α-cristobalite SiO2(101) slab bearing 4.9 single silanols (≡Si-OH) per square nanometer of surface, band of the umbrella of CH3 bonded to Si (3 modes per cell) at the reacting site before the step O-SiMe3* + ZnEt2 → O-ZnEt* + SiMe3Et (earlier: SiMe3(NMe2) binds at O-H and loses NMe2 as HNMe2), simulation cell of 1.6 nm²
functional: DFT-PBEsol
remark: not checked against measurements
integrated IR absorption intensity per cell, polarised along the surface normal: 19 km/mol

NH2/NH-terminated β-Si3N4(0001) (6.0 NH2 nm⁻², 6.0 NH nm⁻²), band of the symmetric C-H stretch of CH2 bonded to C and Ru (2 modes per cell) at the reacting site after the step Ru(dmbd)(CO)3 → Ru(dmbd)(CO)2* + CO (dmbd = 2,3-dimethylbutadiene), simulation cell of 1.5 nm²
functional: r2SCAN+rVV10
remark: not checked against measurements; the product may have lower forms
integrated IR absorption intensity per cell, polarised along the surface normal: 22 km/mol

H-passivated Si(100)-2×1 surface made up of H–Si–Si–H dimers, band of the antisymmetric C-H stretch of CH3 bonded to O (4 modes per cell) at the reacting site after the step Si-H* + SiPh(OMe)3 → Si-SiPh(OMe)2* + MeOH, simulation cell of 1.2 nm²
functional: rev-vdW-DF2
remark: not checked against measurements; the product may have lower forms
integrated IR absorption intensity per cell, polarised along the surface normal: 8.0 km/mol

Ru(0001) with no preadsorbed species, band of the bend of CH bonded to two C and Ru (the 6th highest in wavenumber of 7 such; 3 modes per cell) at the reacting site after the step RuCp2 → Ru(C5H5)* + C5H5*, simulation cell of 1.0 nm²
functional: rev-vdW-DF2
remark: not checked against measurements; the product may have lower forms
integrated IR absorption intensity per cell, polarised along the surface normal: 0.2 km/mol

amorphous Al2O3 with 7.2 OH/nm², band of the O-H stretch of hydrogen-bonded OH bonded to two Al (the higher in wavenumber of 2 such; one mode per cell), simulation cell of 1.1 nm²
functional: r2SCAN+rVV10
remark: not checked against measurements; one small patch, and a learned potential made the glass
integrated IR absorption intensity per cell, polarised along the surface normal: 72 km/mol